{"formula": "(111)-oriented O1 Sn2 Ti6 surface", "sg": "Fm-3m", "case": "thickness t = 9.5 Å", "xc": "PBEsol", "E_vac − E_F [eV]": 4.33}
{"formula": "Ag1 Ba1 Cu1 Sb2", "sg": "P4/nmm", "case": "neutral Sb-site vacancy (4-fold site), 30-atom host supercell, chemical potentials taken from the elemental phases", "xc": "MACE-MPA-0 (machine-learned potential)", "ΔE_f [eV]": 0.78}
{"formula": "hexagonal chromium disilicide", "case": "substitutional Te on the Cr site, 8.33% Te-doped", "xc": "r²SCAN0+SOC", "calculated largest energy gap near the Fermi level [eV]": 1.250, "calculated HOMO-LUMO gap [eV]": 1.250, "measured": "undoped CrSi2 (C40, P6222): band gap 0.35 eV (single crystal)"}
{"formula": "MgV2P2O10", "sg": "C2/m", "case": "Al substituting for V, 1 in 6", "xc": "HSEsol", "remark": "doubtful", "calculated largest energy gap near the Fermi level [eV]": 2.231}
{"formula": "(110)-oriented L21 TiCo2Al surface", "case": "thickness t = 8.1 Å", "xc": "PBEsol", "calculated band gap [eV]": 0.00}
{"formula": "Sc2S3", "sg": "C2/c", "case": "(010) surface, 21.7 Å film", "xc": "WC", "remark": "doubtful: it includes the strain energy of another functional's geometry", "surface energy γ [J/m²]": 0.52}
{"formula": "double perovskite Sr2AlTaO6", "sg": "Fm-3m", "case": "Cu substituting for Ta, 1 in 4", "xc": "HSE06", "energy of substitution [eV]": 13.93}
{"formula": "Ba2 Li2 S5 Th1", "sg": "C2/m", "xc": "SevenNet-l3i5 (machine-learned potential)", "compression modulus [GPa]": 37}
{"formula": "Au1 Ga1 Zr1", "case": "(11-20)-oriented film, thickness: approx. 9 Å", "xc": "HSEsol", "E_vac − E_F [eV]": 4.63}
{"formula": "NaSe2 (sodium tetraselenide)", "sg": "I-42d", "case": "substitutional S on the Se site (4-fold site), 1/32 substitution", "xc": "r2SCAN", "energy of substitution [eV]": -0.03}
{"formula": "Co4 Mo4 Rh7 Ru1", "sg": "Fmm2", "xc": "r2SCAN", "DOS near E_F (about ±0.4 eV) [states/eV per atom]": 0.921}
{"formula": "P1 Pd6 Sb2", "sg": "P31m", "case": "neutral Pd-site vacancy (11-fold site), 27-atom host supercell, chemical potentials taken from the elemental phases", "xc": "PBEsol", "ΔE_f [eV]": 0.48}
{"formula": "AlSb (aluminum antimonide)", "sg": "P4_2/mnm", "case": "(100) surface plane, thickness t = 11.2 Å", "xc": "HSE06", "average nearest-neighbor distance [Å]": 2.645, "geometric slab thickness excluding atomic radii [Å]": 7.873, "shortest interatomic contact [Å]": 2.605}
{"formula": "Li2Ti3O7", "sg": "P21/m", "case": "Ta substituting for Ti (site 3 of 3), 1 in 12", "xc": "DD-r²SCANH", "remark": "doubtful", "net spin magnetization integrated over the cell [μ_B]": 0.000, "maximum local spin moment [μ_B]": 0.259}
{"formula": "P1 S3 Zn1", "case": "neutral S-site vacancy (site 2 of 3) in a sheet, periodic cell with 30 atoms", "xc": "HSE06", "remark": "doubtful", "EA [eV]": 3.44}
{"formula": "(110)-oriented Cs1 S3 Sn1 surface", "sg": "P-1", "case": "thickness t = 14.4 Å", "xc": "r²SCAN+rVV10+SOC", "remark": "doubtful: it includes the strain energy of another functional's geometry", "surface energy γ [J/m²]": 0.25}